Calculated properties

Calculations on As1 Fe32 S31 (space group No. 99) with DFT-r2SCAN yield a ΔEf of -0.53 eV/atom.
Calculations on B2 O6 Rh1 Y1 (space group No. 148) with DFT-r2SCAN yield a crystallographic density Dx of 4.93 g/cm³, an energy above the lowest-energy combination of other phases of 32 meV per atom and an E_coh per atom of 6.43 eV/atom.
With DFT-PBEsol, we obtain for intermetallic TcMn₄Os₅ (space group No. 123) a maximum local moment m_max of 2.03 Bohr magnetons, a magnetic polarization J of 0.00 T, an absolute DOS spin polarization at EF of 0.00 % and an E(lowest non-FM order) − E(FM) of -115 meV per magnetic atom.
Calculations on radium bismuth oxide (Ra₄Bi₂O₉) (space group No. 2) with DFT-HSE06 yield a calculated band gap of 1.93 eV.
With DFT-r2SCAN, we obtain for gallium ruthenium oxide (GaRuO₃) (space group No. 12) a ΔEf of -1.46 eV/atom.
Calculations on Ga2TiO2 (space group P21212) with DFT-r2SCAN yield a calculated band gap of 0.00 eV.
With DFT-r2SCAN, we obtain for manganese iron sulfide (Mn₂FeS₃) (space group No. 129) a ΔEf of -0.86 eV/atom.
With AFQMC on the volume (with the RPA's size correction and r2SCAN's curve), we obtain for SrCaS2 (space group I41/amd) an equilibrium volume V0 from auxiliary-field QMC of 25.08 A^3/atom and an AFQMC bulk modulus of 60 GPa.
With DFT-r2SCAN, we obtain for calcium ruthenium oxide (CaRu₂O₅) (space group No. 62) (spin-restricted) a ΔEf of -1.69 eV/atom.
Calculations on the (102) facet of B2 Ge1 Mn5 (space group No. 140) with DFT-r2SCAN yield a surface energy per unit area of 1.95 J/m².
Calculations on Co2P-type MnFeP with DFT-r2SCAN yield a crystallographic density Dx of 6.78 g/cm³, an energy above the lowest-energy combination of other phases of 36 meV per atom, an E_coh per atom of 4.26 eV/atom and a density of states at the Fermi level of 0.19 per eV per atom.
Calculations on chromium tin oxide (CrSn₂O₆) (space group No. 31) with r2SCAN+U+rVV10 (remark: the magnetic order is undecided) yield a magnetic moment per atom of 0.22 μB/atom.
Calculations on the (202̄1) facet of titanium chromium germanide (TiCrGe) (space group No. 189) with DFT-PBEsol yield a surface energy per unit area of 2.21 J/m².
With r2SCAN+U, we obtain for BaMnO2 (space group I-42d) a magnetic moment per atom of 0.00 μB/atom.
Calculations on intermetallic ScAuSn₄ (space group No. 160) with DFT-PBEsol yield an average volume per atom of 28.5 A^3/atom.
With r2SCAN+U, we obtain for MnP2O7 (space group Pa-3) a ΔEf of -2.18 eV/atom.
Calculations on Na2 O22 Ru1 Ti8 V1 (space group No. 1) with r2SCAN+U yield a calculated Eg^dir of 1.03 eV.
Calculations on gadolinium zirconium oxide (GdZrO₄) (space group No. 55) with r2SCAN+rVV10 yield a maximum local moment m_max of 6.87 Bohr magnetons, a magnetic polarization J of 0.00 T and an E(lowest non-FM order) − E(FM) of -2 meV per magnetic atom.
With DFT-r2SCAN, we obtain for O6 Sb1 Zr2 (space group No. 9) an average volume per atom of 12.1 A^3/atom.
With DFT-r2SCAN, we obtain for magnesium silicide (Mg₄Si) (space group No. 129) a magnetic moment per atom of 0.00 μB/atom.
With a learned potential, on a structure that the potential relaxed and DFT didn't, we obtain for Al1 B3 C3 (space group No. 14) an equilibrium volume V0 from ML force field relaxation only (no DFT relaxation) of 9.00 A^3/atom, an E_f (MLIP energy and geometry, not DFT-relaxed) of -0.083 eV/atom and an energy relative to competing phases from a machine-learning potential, on a geometry optimized with the potential but not with DFT of 66 meV per atom.
With DFT-HSE06, we obtain for lanthanum copper titanium oxide (La₂CuTiO₆) (space group No. 11) a calculated Eg^dir of 3.08 eV, a crystallographic density Dx of 6.55 g/cm³ and an energy above the lowest-energy combination of other phases of 32 meV per atom.
Calculations on the (103) surface of chalcopyrite ZnGeSb2 (space group I-42d) with DFT-r2SCAN yield a surface energy per unit area of 0.65 J/m².
With DFT-r2SCAN, we obtain for SrLaAlTcO6 (space group Pmma) a magnetic moment per atom of 0.00 μB/atom.
With DFT-r2SCAN, we obtain for niobium silicide (Nb₄Si₃) (space group No. 15) a crystallographic density Dx of 6.83 g/cm³, an energy above the lowest-energy combination of other phases of 39 meV per atom, an E_coh per atom of 6.34 eV/atom and a density of states at the Fermi level of 0.50 per eV per atom.
Calculations on Zn3Fe2In4Te12 (space group I-42m) with r2SCAN+rVV10 yield a crystallographic density Dx of 5.69 g/cm³, an energy above the lowest-energy combination of other phases of 44 meV per atom and an E_coh per atom of 2.99 eV/atom.
With r2SCAN+rVV10, we obtain for the (001) facet of cesium iron vanadium selenide (Cs₂FeVSe₄) (space group No. 93) (remark: may be polar) a surface energy per unit area of 0.79 J/m².
Calculations on Ca2 Fe1 La1 Nb2 Ni1 O12 Sr1 (space group No. 9) with DFT-r2SCAN yield an average volume per atom of 12.3 A^3/atom.
Calculations on yttrium palladium ruthenium oxide (YPdRuO₅) (space group No. 12) with DFT-r2SCAN yield a magnetic moment per atom of 0.13 μB/atom.
With r2SCAN+rVV10, we obtain for O9 P2 Sn4 (space group No. 121) a shear modulus μ of 9 GPa and a Young's modulus E of 24 GPa.
With r2SCAN+rVV10, we obtain for C1 Cu1 F6 (space group No. 4) a calculated Eg^dir of 2.24 eV.
With DFT-r2SCAN, we obtain for nickel chromium sulfide (NiCr₂S₄) (space group No. 12) a shear modulus μ of 55 GPa and a Young's modulus E of 134 GPa.